α-cristobalite SiO2(101) surface with 4.9 single silanol groups/nm², reaction O-GeCl3* + H2O → O-GeCl2(OH)* + HCl (co-reactant's ligand exchange; following O-H* + GeCl4 → O-GeCl3* + HCl; the grafted Ge is bonded to one O of the surface), simulation box cross-sectional area: 1.63 nm2 | transition-state theory on HSE06-D3(BJ)//r²SCAN+rVV10 with a ωB97M-V cluster correction (remark: r2SCAN+rVV10 missed its lab check on barriers) | log10 of the pseudo-first-order rate constant (s⁻¹) for reaction of a free site with the gas at 1 Torr and 100 °C -2.8 | log10 of the pseudo-first-order rate constant (s⁻¹) for reaction of a free site with the gas at 1 Torr and 200 °C -2.2 | log10 of the pseudo-first-order rate constant (s⁻¹) for reaction of a free site with the gas at 1 Torr and 300 °C -1.8 | log10 of the pseudo-first-order rate constant (s⁻¹) for reaction of a free site with the gas at 1 Torr and 400 °C -1.5 | log10 k for the surface reaction of the adsorbed reactant (k in s⁻¹, 100 °C) -1.0 | log10 k for the surface reaction of the adsorbed reactant (k in s⁻¹, 200 °C) 1.5
H-covered Ge(111) with one adatom bound to each topmost Ge, etch step (*Ge)SiCl3 + HF(g) → *GeH + SiCl3F(g) (HF breaking the last Si-Ge back bond), simulation box with 1.25 nm² in-plane area | transition-state theory on RPBE//r²SCAN+rVV10 (remark: r2SCAN+rVV10 missed its lab check on barriers) | log₁₀[r(1 Torr, 25 °C)/s⁻¹] for reaction from the gas phase (r per free site) -26.4 | log₁₀[r(1 Torr, 250 °C)/s⁻¹] for reaction from the gas phase (r per free site) -13.9 | log₁₀[r(1 Torr, 600 °C)/s⁻¹] for reaction from the gas phase (r per free site) -7.1